DFT results

Task: estimate the PBEsol ΔSCF on r²SCAN+rVV10 geometries result for a Si atom (in C2H6Si; bonded to 2 C, and to 3 Ru of the surface) of the adsorbed product of the step SiMe3* → SiMe2* + Me* (earlier: SiMe3(NMe2) dissociates at its bond to NMe2) on bare Ru(0001) surface (coverage 0.99 per nm²) (remark: not checked against measurements; the product may have lower forms).
Answer: core-level Si 2p3/2 binding-energy shift (relative to Si bonded to N and 3 C in gaseous SiMe3(NMe2), after adding the adsorbate-free surface's work function) -1.44 eV

Q: What does RPBE ΔSCF on r²SCAN+rVV10 geometries give for a Si atom (bonded to 4 F) of intact adsorbed SiF4 on bare Mo(110) surface (coverage 0.89 per nm²) (remark: not checked against measurements; at best metastable, as a reacted form is lower)?
A: The XPS chemical shift of Si 2p3/2 vs. Si bonded to 4 F in SiF<sub>4</sub>(g) (adsorbate-free surface work function added) is -4.79 eV.

Q: What does PBEsol ΔSCF on r²SCAN+rVV10 geometries give for a Si atom (in C2H6NSi; bonded to H, N and C, and to O of the surface) of the adsorbed product of the step O-SiH(NMe2)2* → O-SiH(NMeCH2)* + HNMe2 (earlier: SiH(NMe2)3 binds at O-H and loses NMe2 as HNMe2) on (101) surface of α-cristobalite SiO<sub>2</sub> with a single-silanol density of 4.9 nm⁻² (coverage 0.61 per nm²) (remark: not checked against measurements; the product may have lower forms)?
A: The core-level Si 2p3/2 binding-energy shift (relative to Si bonded to H and 3 N in gaseous SiH(NMe2)3) is 1.36 eV.

Q: What does r²SCAN ΔSCF on r²SCAN+rVV10 geometries give for a Si atom (in Cl4Si2; bonded to Cl and Si, and to 2 O of the surface) of the adsorbed product of the step O-H* + O-Si(SiCl3)Cl2* → (O)2Si(SiCl3)Cl* + HCl (earlier: Si2Cl6 binds at O-H and loses Cl as HCl; SiCl3 = trichlorosilyl) on a-InGaZnO<sub>4</sub> with OH coverage of 6.9 nm⁻² (coverage 0.86 per nm²) (remark: not checked against measurements; one small patch, and a learned potential made the glass; the surface is metastable, as it has a lower form; the product may have lower forms)?
A: The Si 2p3/2 binding energy shift relative to Si bonded to 3 Cl and Si in gas-phase Si<sub>2</sub>Cl<sub>6</sub> is -2.51 eV, the initial-state contribution to the Si 2p3/2 core-level shift relative to Si bonded to 3 Cl and Si in gas-phase Si<sub>2</sub>Cl<sub>6</sub> is -1.75 eV and the ΔBE_final-state(Si 2p3/2) vs. Si bonded to 3 Cl and Si in Si<sub>2</sub>Cl<sub>6</sub>(g) is -0.76 eV.

Q: What does HSE06 ΔSCF on r²SCAN+rVV10 geometries give for a Si atom (in Cl2HSi; bonded to H and 2 Cl, and to O of the surface) of reacted SiHCl3 (split into Cl2H2OSi (with OH from the slab, with no bond to the surface) and Cl (on Al)) on amorphous Al2O3 with 7.2 OH per nm² (coverage 0.90 per nm²) (remark: not checked against measurements; one small patch, and a learned potential made the glass; the surface is metastable, as it has a lower form; other products may be lower)?
A: The Si 2p3/2 XPS peak shift on the binding-energy scale (zero at Si bonded to H and 3 Cl in gas-phase SiHCl<sub>3</sub>) is -1.53 eV.

Task: estimate the PBEsol ΔSCF on r²SCAN+rVV10 geometries result for a Si atom (bonded to 2 H and I, and to N of the surface) of intact adsorbed SiH2I2 on non-crystalline Si<sub>3</sub>N<sub>4</sub> functionalized with NH<sub>2</sub> at 4.3 groups/nm² and NH at 4.3 groups/nm² (coverage 0.86 per nm²) (remark: not checked against measurements; one small patch, and a learned potential made the glass; the surface is metastable, as it has a lower form; partly dissociated, with a bond stretched by over 18%).
Answer: Si 2p3/2 binding energy shift with respect to Si bound to 2 H and 2 I atoms in gaseous SiH<sub>2</sub>I<sub>2</sub> -2.89 eV

Task: estimate the PBEsol ΔSCF on r²SCAN+rVV10 geometries result for a Si atom (bonded to 3 C and Cl) of intact adsorbed SiMe3Cl on fluorinated monoclinic HfO2(-111), with 18.3 F per nm² (coverage 0.76 per nm²) (remark: not checked against measurements; the surface is metastable, as it has a lower form; a bond of the surface opens).
Answer: Si 2p3/2 binding energy minus that of Si bonded to 3 C and one Cl in Si(CH3)3Cl gas 1.07 eV

Q: What does HSE06 ΔSCF on r²SCAN+rVV10 geometries give for a Si atom (in SiH3; bonded to 3 H, and to Si of the surface) of reacted Si2H6 (split into SiH3 (on Si) and H4OSi (with OH from the slab, with no bond to the surface)) on Si(100)-2×1 surface saturated with H–Si–Si–OH dimers, all oriented the same way within a row (coverage 0.85 per nm²) (remark: not checked against measurements; other products may be lower)?
A: The Si 2p3/2 binding energy shift relative to Si bonded to 3 H and Si in gas-phase Si<sub>2</sub>H<sub>6</sub> is -1.95 eV.

Task: estimate the r²SCAN ΔSCF on r²SCAN+rVV10 geometries result for a Si atom (in C3H9Si; bonded to 3 C, and to O of the surface) of reacted SiMe3Cl (split into C3H9Si (on O) and Cl (on Zr)) on hydroxylated monoclinic ZrO2(-111), with 4.5 bridging OH per nm² (coverage 0.75 per nm²) (remark: not checked against measurements; other products may be lower).
Answer: Si 2p3/2 binding energy minus that of Si bonded to 3 C and one Cl in Si(CH3)3Cl gas -0.91 eV, initial-state part of the Si 2p3/2 shift (relative to Si bonded to 3 C and Cl in gaseous SiMe3Cl) 0.05 eV and final-state (screening) part of the Si 2p3/2 shift (relative to Si bonded to 3 C and Cl in gaseous SiMe3Cl) -0.96 eV

Q: What does r²SCAN ΔSCF on r²SCAN+rVV10 geometries give for a Si atom (in Cl5Si2; bonded to 3 Cl and Si) of reacted Si2Cl6 (split into Cl5Si2 (on Cu) and Cl (on Cu)) on bare Cu(111) surface (coverage 1.14 per nm²) (remark: not checked against measurements; other products may be lower)?
A: The Si 2p3/2 CLS (reference: Si bonded to 3 Cl and Si in Si<sub>2</sub>Cl<sub>6</sub> gas, adsorbate-free surface WF added) is -2.22 eV, the Si 2p3/2 BE shift due to initial-state effects (reference: Si attached to 3 Cl and one other Si in an isolated Si<sub>2</sub>Cl<sub>6</sub> molecule, after addition of the work function of the surface without adsorbate) is -0.07 eV and the final-state relaxation component of the Si 2p3/2 chemical shift referenced to Si bonded to 3 Cl and Si in the free Si<sub>2</sub>Cl<sub>6</sub> molecule after adding the work function of the surface without the adsorbate is -2.15 eV.